First-principles data

Q: What does DFT (r2SCAN) give for the 180° polarization domain wall on the (010) plane of orthorhombic ZrO$_2$ (space group No. 29, Pca2_1) (under a biaxial strain of +1% in the two directions perpendicular to the polar axis, with the tetragonal pattern kept and the polar layers in register) (remark: not checked against measurements)?
A: The E$_{DW}$ is 256.9 mJ/m², the barrier for the whole wall to move one step, with oxygen staying in its cation tetrahedron is 16.6 mJ/m² and the change in polarization across the wall, with oxygen staying in its cation tetrahedron is 94.6 μC/cm2.

Task: estimate the r²SCAN+rVV10 result for the 180° polarization domain wall on the (010) plane of orthorhombic HfO$_2$ (space group No. 29, Pca2_1) (with the tetragonal pattern reversed and the polar layers shifted by half a cell) (remark: not checked against measurements; the cell's two walls differ; a lower form on the path isn't counted).
Answer: E$_{DW}$ 373.5 mJ/m² and barrier for the whole wall to move one step, with oxygen staying in its cation tetrahedron 306.4 mJ/m²

Task: estimate the r²SCAN+rVV10 result for the 180° polarization domain wall on the (010) plane of orthorhombic Hf$_{0.5}$Zr$_{0.5}$O$_2$ (space group No. 29, Pca2_1) (with the tetragonal pattern kept and the polar layers in register, cations ordered in planes that alternate along c, at -3% biaxial strain across the polar axis) (remark: not checked against measurements).
Answer: E$_{DW}$ 445 mJ/m², barrier for the whole wall to move one step, with oxygen staying in its cation tetrahedron 44.5 mJ/m², E$_{crit}$ for rigid DW motion (0 K, O remaining in its cation tetrahedron) 3.1 MV/cm, change in polarization across the wall, with oxygen staying in its cation tetrahedron 127.5 μC/cm2 and expansion across the domain wall 11 pm